DFT results

Within r²SCAN, hexagonal Ti₂Ru₂Si in P6₃/mmc, hexagonal is found to have a net moment of 0.0 μB per atom.
monoclinic In₃NbS₆ in C2/m, monoclinic was studied in r2SCAN+rVV10, where its largest atomic moment equals 0.44 μB, its magnetisation equals 0.00 T and its lead of parallel spins over the best other order equals -3 meV per magnetic atom.
Mn2VS3 in P-6m2 was studied in r2SCAN+rVV10, where its density equals 4.28 g/cm³, its energy above competing phases equals 38 meV/atom and its cohesive energy equals 4.66 eV/atom.
monoclinic Mo₄O₁₁ in Pc, monoclinic was studied in r2SCAN+U, where its energy of formation equals -1.9 eV per atom. Measurements on Mo4O11 (mP60, P21/c) find a formation enthalpy of -2834 kJ/mol (single crystal, 298.15 K, derived from peritectic phase equilibrium).
MoCrP2 in P-6m2 was studied in r²SCAN, where its shear modulus equals 108 GPa and its Young's modulus equals 234 GPa.
Within r2SCAN+rVV10, orthorhombic LaSnTaO₆ in Pna2₁, orthorhombic is found to have a density of 7.50 g/cm³, an energy above competing phases of 14 meV/atom and a cohesive energy of 6.70 eV/atom.
Within r2SCAN+U, SrZnNiO3 in P21/m is found to have a net moment of 0.0 μB per atom.
The (101) surface of orthorhombic BaMgSe₂ in Pnma, orthorhombic was studied in r2SCAN+rVV10, where its surface energy equals 0.6 J/m².